Simulation summary

DFT (PBEsol) predicts that tetragonal TlSe (remark: without LO-TO splitting) has a highest zone-center phonon of 191 cm⁻¹. SevenNet-l3i5 (machine-learned potential) gives Y₂PtZn [P4/mmm] a bulk modulus of 83 GPa.